Calculated properties

ZrCrB₄ in No. 65 was studied in PBE, where its ρ_calc equals 5.71 g/cc, its energy relative to competing phases equals 5 meV/atom, its energy of cohesion equals 6.60 eV atom⁻¹ and its density of states at the Fermi level equals 0.29 per eV per atom. Cs₂GeTe₃ in No. 12 was studied in r2SCAN+rVV10, where its ρ_calc equals 4.54 g/cc, its energy relative to competing phases equals 14 meV/atom and its energy of cohesion equals 2.99 eV atom⁻¹. LiSrP in P4/nmm was studied in r²SCAN, where its ρ_calc equals 3.19 g/cc and its energy of cohesion equals 3.40 eV atom⁻¹. NaTl3F4 in R-3m was studied in PBE, where its ρ_calc equals 7.31 g/cc, its energy relative to competing phases equals 62 meV/atom and its energy of cohesion equals 3.38 eV atom⁻¹. Within r²SCAN, K₂NaLi(SO₄)₂ in No. 143 is found to have a ρ_calc of 2.76 g/cc, an energy relative to competing phases of 33 meV/atom and an energy of cohesion of 4.36 eV atom⁻¹. BaTa₂S₄ in No. 57 (no spin) was studied in r2SCAN+rVV10, where its ρ_calc equals 6.80 g/cc and its energy of cohesion equals 6.08 eV atom⁻¹. RaPtHgIn₂ in No. 107 was studied in r2SCAN+rVV10, where its ρ_calc equals 10.48 g/cc, its energy relative to competing phases equals 43 meV/atom, its energy of cohesion equals 3.34 eV atom⁻¹ and its density of states at the Fermi level equals 0.64 per eV per atom. Within r²SCAN, Hf3ON2 in R-3m is found to have a ρ_calc of 13.71 g/cc, an energy relative to competing phases of 147 meV/atom, an energy of cohesion of 7.36 eV atom⁻¹ and a density of states at the Fermi level of 0.03 per eV per atom. Within r²SCAN, Zr₂ReNi in No. 225 is found to have a ρ_calc of 10.29 g/cc, an energy of cohesion of 6.23 eV atom⁻¹ and a density of states at the Fermi level of 0.527 per eV per atom. tellurium dioxide in No. 62 was studied in r2SCAN+rVV10, where its ρ_calc equals 6.24 g/cc, its energy relative to competing phases equals 69 meV/atom and its energy of cohesion equals 3.79 eV atom⁻¹. Experiment gives TeO2 (P41212) a cohesive energy of 3.57 eV per atom (heats of formation). Experiment gives TeO2 (tetragonal, P41212) a density of 5.99 g/cm³ (298 K, X-ray density). Within r²SCAN, CrB-type HfPt is found to have a ρ_calc of 16.63 g/cc, an energy relative to competing phases of -139 meV/atom, an energy of cohesion of 7.24 eV atom⁻¹ and a density of states at the Fermi level of 0.40 per eV per atom. Within r2SCAN+rVV10, GaAl₂AsS₃ in No. 25 is found to have a ρ_calc of 3.17 g/cc, an energy relative to competing phases of 87 meV/atom and an energy of cohesion of 4.20 eV atom⁻¹. Tl₃SbTe₃ in No. 1 was studied in r2SCAN+rVV10, where its ρ_calc equals 7.67 g/cc, its energy relative to competing phases equals 45 meV/atom and its energy of cohesion equals 2.73 eV atom⁻¹. Within r2SCAN+rVV10, germanium(II) chloride in No. 62 is found to have a ρ_calc of 3.20 g/cc, an energy relative to competing phases of 28 meV/atom and an energy of cohesion of 3.16 eV atom⁻¹. Within r²SCAN, NaSnP in No. 186 is found to have a ρ_calc of 3.73 g/cc. Within r2SCAN+rVV10, KHTeO3 in P1 is found to have a ρ_calc of 3.69 g/cc, an energy relative to competing phases of 47 meV/atom and an energy of cohesion of 3.76 eV atom⁻¹. Within r2SCAN+rVV10, Br₃F in No. 8 is found to have a ρ_calc of 4.07 g/cc and an energy of cohesion of 1.61 eV atom⁻¹. Within r²SCAN, AcAlO₃ in No. 221 is found to have a ρ_calc of 8.70 g/cc, an energy relative to competing phases of -112 meV/atom and an energy of cohesion of 6.72 eV atom⁻¹. Nb₅B₆ in No. 65 was studied in r²SCAN, where its ρ_calc equals 7.40 g/cc, its energy relative to competing phases equals 0 meV/atom, its energy of cohesion equals 7.14 eV atom⁻¹ and its density of states at the Fermi level equals 0.27 per eV per atom. Within r2SCAN+rVV10, AgWO₃(OH)·H₂O in No. 4 is found to have a ρ_calc of 6.05 g/cc and an energy relative to competing phases of 24 meV/atom. Co₃OsSb₁₂ in No. 148 was studied in r²SCAN, where its ρ_calc equals 7.96 g/cc, its energy relative to competing phases equals 21 meV/atom, its energy of cohesion equals 3.40 eV atom⁻¹ and its density of states at the Fermi level equals 0.55 per eV per atom. Within PBEsol, LuCd₂In in No. 123 is found to have a ρ_calc of 9.66 g/cc and a density of states at the Fermi level of 0.58 per eV per atom. Within r2SCAN+rVV10, K₂(OH)Br in No. 11 is found to have a ρ_calc of 2.62 g/cc, an energy relative to competing phases of 5 meV/atom and an energy of cohesion of 3.38 eV atom⁻¹. LaPtP in No. 194 was studied in optB86b-vdW, where its ρ_calc equals 9.63 g/cc, its energy relative to competing phases equals -94 meV/atom and its density of states at the Fermi level equals 0.29 per eV per atom. Within PBE, TiCuIn₂ in No. 123 is found to have a ρ_calc of 7.75 g/cc, an energy relative to competing phases of 101 meV/atom, an energy of cohesion of 3.38 eV atom⁻¹ and a density of states at the Fermi level of 0.59 per eV per atom. Within r2SCAN+rVV10, Cs₂SF₆ in No. 164 is found to have a ρ_calc of 4.29 g/cc, an energy relative to competing phases of 52 meV/atom and an energy of cohesion of 3.40 eV atom⁻¹. Li2SrMg3 in P6/mmm was studied in r²SCAN, where its ρ_calc equals 1.78 g/cc, its energy relative to competing phases equals 34 meV/atom, its energy of cohesion equals 1.72 eV atom⁻¹ and its density of states at the Fermi level equals 0.70 per eV per atom. Within r²SCAN, Li₄MnOF₄ in No. 139 is found to have a ρ_calc of 3.24 g/cc, an energy relative to competing phases of 57 meV/atom and an energy of cohesion of 4.45 eV atom⁻¹. B2 YAu in No. 221 was studied in r²SCAN, where its ρ_calc equals 10.30 g/cc, its energy relative to competing phases equals 41 meV/atom, its energy of cohesion equals 4.69 eV atom⁻¹ and its density of states at the Fermi level equals 0.51 per eV per atom. AlNbO4 in I41md was studied in r²SCAN, where its ρ_calc equals 4.94 g/cc, its energy relative to competing phases equals 58 meV/atom and its energy of cohesion equals 6.60 eV atom⁻¹. Within r²SCAN, K₂Pd₂In in No. 129 is found to have a ρ_calc of 3.36 g/cc, an energy relative to competing phases of 60 meV/atom, an energy of cohesion of 2.74 eV atom⁻¹ and a density of states at the Fermi level of 0.50 per eV per atom. Li7(CN2)3(N3) in P-1 was studied in r²SCAN, where its ρ_calc equals 1.64 g/cc, its energy relative to competing phases equals 31 meV/atom and its energy of cohesion equals 4.67 eV atom⁻¹.